crystal	symmetry	case	theory	remark	result
Gd/F co-substituted polar orthorhombic HfO2, Gd at 3.12% of the cation sublattice and F at 1.56% of the anion sublattice	-	fully relaxed, single Hf31GdO63F SQS	HSE06 hybrid DFT	not checked against measurements	lattice constant a 5.257 Å; b 5.047 Å; lattice parameter c 5.078 Å
gaseous Hf(NMe2)3(NEtMe)⁺	-	doublet, cation of: tris(dimethylamido)(ethylmethylamido)hafnium	ωB97X-D3(BJ)	-	Hf Hirshfeld charge 0.72 e; lowest net charge (Hirshfeld) on an individual dimethylamide ligand -0.04 e; highest sum of Hirshfeld atomic charges within one dimethylamido ligand -0.03 e; q_Hirshfeld(NEtMe) 0.41 e; Hirshfeld spin population on the Hf atom 0.00; minimum Hirshfeld fragment spin population ρs among the NMe₂ ligands 0.01
TiO2 in the rutile structure with Hf occupying 5 of the Ti sites in 8 formula units	-	single SQS, zero stress, space group Imm2, ideal rutile axes with a ≤ b	r²SCAN+rVV10	not checked against measurements	a 4.750 Å; lattice constant b 4.750 Å; c 3.117 Å; formula unit volume Vfu 35.16 Å^3; largest cell-angle deviation Δθ_max from 90° 0.7 deg
P21/c-phase Hf0.5Zr0.5O2 with 3.12% of cation sites Gd, 3.12% of cation sites Sc and 1.56% of O sites vacant to compensate charge	-	fully relaxed, single Hf15Zr15GdScO63 SQS	DFT-LDA	not checked against measurements; 4f levels left out	computed band gap (counting any defect levels) 3.56 eV
W native oxide, modeled as a-WO3 with 4.1 OH/nm²	-	reaction O-H* + MoO2(acac)2 → O-MoO(OH)(acac)2* (MoO2(acac)2 = bis(acetylacetonato)dioxomolybdenum), slab cell with a surface area of 1.46 nm²	rev-vdW-DF2//r²SCAN+rVV10	not checked against measurements; one patch of a glass that a learned potential made	reaction energy to the adsorbed products, relative to the separated reactants -0.58 eV
cubic aluminum antimonide	-	substitutional Ga on the Al site, neutral defects at 1e20 cm⁻³	HSE06 (partly with r²SCAN force constants) + T-matrix and Boltzmann transport	the same calculation in r2SCAN missed its lab check	mode-averaged phonon scattering rate at 0.5 THz due solely to defect-induced mass disorder 0.0080 ns⁻¹; mode-averaged phonon scattering rate at 1 THz due solely to defect-induced mass disorder 0.18 ns⁻¹; mode-averaged phonon scattering rate at 1.5 THz due solely to defect-induced mass disorder 2.4 ns⁻¹; mode-averaged phonon scattering rate at 2 THz due solely to defect-induced mass disorder 11 ns⁻¹; mode-averaged phonon scattering rate at 3 THz due solely to defect-induced mass disorder 6.6 ns⁻¹
LaAlO3 perovskite	-	(110) film coherently strained by +2% in plane, C2/c, pseudocubic frame with a ≤ b, monodomain at 0 K and fixed strain	DFT (PBEsol)	not checked against measurements	lowest principal static k-value 25.7; median eigenvalue of the static permittivity tensor εs 28.7; largest eigenvalue of the static dielectric tensor 34.4
CCHCH(O)CHC adsorbed on the Ir(111) surface	-	-	rev-vdW-DF2	this method missed its lab check	ΔE_form with CH4, H2O and H2 gases as the energy reference 5.48 eV
the reaction SiI3CH3* → CH3* + SiI3* on Si-terminated TiSi(210) (axes b < c < a)	-	-	r²SCAN+rVV10//rev-vdW-DF2	not checked against measurements; an adsorbate has partly split	reaction energy for separately adsorbed reactants and products 0.24 eV
3C-silicon carbide	F-43m, cubic	substitutional La on the C site, charge state +3, off-center La, free-carrier scattering neglected, defect concentration 1×10²⁰ cm⁻³	r²SCAN + T-matrix and Boltzmann transport	this method missed its lab check on dopants that give free carriers; the defect's scattering is probably a little low	average phonon-defect scattering rate at 2 THz due to force-constant changes only 0.52 ns⁻¹; average phonon-defect scattering rate at 3 THz due to force-constant changes only 3.8 ns⁻¹; average phonon-defect scattering rate at 4 THz due to force-constant changes only 28 ns⁻¹; average phonon-defect scattering rate at 6 THz due to force-constant changes only 190 ns⁻¹; average phonon-defect scattering rate at 8 THz due to force-constant changes only 220 ns⁻¹; average phonon-defect scattering rate at 12 THz due to force-constant changes only 200 ns⁻¹
Si substituting for Ni at the coincidence interface of NiAl(110) with Si-terminated 3C-SiC(111)	-	1 solute per 1.16 nm², 10:14 surface unit cell match, twist angle 10.9°, SiC strain 1.4% and -0.6%	RPBE	the same calculation in r2SCAN missed its lab check; an idealized interface, with no sites tried inside the SiC; includes a transfer of charge that parted faces wouldn't have	ΔW_sep per solute atom (Rice-Wang), solute on the SiC fracture surface, negative for embrittlement -0.88 eV
TiN(100) (clean surface)	-	surface Ti atom (bonded to 5 N, and to O of the adsorbate; 0.1 Å below the adsorbate-free surface's top heavy atom) beside intact adsorbed acetic acid, θ = 0.86 nm⁻²	r²SCAN+rVV10	-	shortest Ti–N bond 2.09 Å; longest Ti–N bond length 2.17 Å; Ti(surface)-O(adsorbate) bond distance 2.18 Å